Simulation summary

[DD-RSH-CAM] 2H-WSe2, Ru_W center (remark: a lower state may be missing): lowest stable charge = -1 e
[DD-RSH-CAM] B-Ta2O5, Ag_Ta center (remark: a further charge may be stable): lowest stable charge = -4 e
[r²SCAN with HSE06 band edges] Cu2O in Pn-3m, As on Cu's site (remark: a charge may not be stable; a further charge may be stable): lowest stable charge = -2 e
[r²SCAN with HSE06 band edges] fluorite CaF2, Mg_Ca center (remark: a charge may not be stable; a further charge may be stable): lowest stable charge = -2 e
[hybrid DFT (HSE06)] o-HfO2 in No. 29, Cu_i center (remark: a lower state may be missing; the carriers may be the host's own; a further charge may be stable; this method missed its lab check): lowest stable charge = -1 e
[r²SCAN+rVV10 with HSE06 band edges] γ-InSe in No. 160, Ru_i center (remark: a lower state may be missing; a charge may not be stable): lowest stable charge = -1 e
[r²SCAN with HSE06 band edges] C-type Sc2O3, Cu_Sc center, Wyckoff 8a site, 6-fold coordinated by O, mean neighbour distance 2.12 Å (remark: this method missed its lab check): lowest stable charge = -2 e
[hybrid DFT (HSE06)] HfZrO4 in No. 65, La_Hf center (remark: a lower state may be missing; a further charge may be stable; not checked against measurements): lowest stable charge = -1 e
[hybrid DFT (HSE06)] 3R-MoS2 in No. 160, Cl_S center, Wyckoff 3a site, 3-fold coordinated by Mo, mean neighbour distance 2.40 Å (remark: a charge may not be stable; this method missed its lab check): lowest stable charge = -1 e
[r²SCAN with HSE06 band edges] MgO, Rh_Mg center: lowest stable charge = -1 e
[r²SCAN with HSE06 band edges] 4H-SiC, In_C center, 2b site, CN = 4 (Si), d_avg = 1.88 Å (remark: this method missed its lab check): lowest stable charge = -1 e
[hybrid DFT (HSE06)] α-quartz SiO2 in P3221, interstitial N (remark: a lower state may be missing; a further charge may be stable; this method missed its lab check): lowest stable charge = -3 e
[DD-RSH-CAM] alpha-Si3N4, Ar_i center (remark: the carriers may be the host's own; a lower state may be missing; a charge may not be stable; this method missed its lab check): lowest stable charge = -2 e
[DD-RSH-CAM] Ge, I_Ge center (remark: this method missed its lab check): lowest stable charge = 0.00 e
[r²SCAN with HSE06 band edges] tetragonal ZrO2, Si_i center (remark: a further charge may be stable; a lower state may be missing; the guest may have taken a host atom's site): lowest stable charge = 0.00 e
[hybrid DFT (HSE06)] ZnTe, Si_Zn center (remark: a charge may not be stable): lowest stable charge = -2 e
[DD-RSH-CAM] GeAsSe in No. 52, N_i center (remark: a lower state may be missing; a further charge may be stable; this method missed its lab check): lowest stable charge = -1 e
[r²SCAN with HSE06 band edges] wurtzite InN in P63mc, Fe on In's site (remark: this method missed its lab check): lowest stable charge = 0.00 e
[DD-RSH-CAM] Si2ON2 in No. 36, Mo_Si center (remark: the carriers may be the host's own; a charge may not be stable; a further charge may be stable): lowest stable charge = -4 e
[r²SCAN with HSE06 band edges] zinc-blende GeSi in F-43m, Co on Si's site (remark: this method missed its lab check): lowest stable charge = -1 e
[r²SCAN with HSE06 band edges] ZnInGaO4 in R3m, interstitial Al (remark: a lower state may be missing; a further charge may be stable): lowest stable charge = 2 e
[DD-RSH-CAM] diamond cubic Si in Fd-3m, H on Si's site (remark: a charge may not be stable; this method missed its lab check): lowest stable charge = -2 e
[hybrid DFT (HSE06)] ferroelectric LiNbO3 in No. 161, Mg_i center (remark: a lower state may be missing; a further charge may be stable; this method missed its lab check): lowest stable charge = 0.00 e
[hybrid DFT (HSE06)] wurtzite CdSe, N_i center (remark: a lower state may be missing; a charge may not be stable; this method missed its lab check): lowest stable charge = -1 e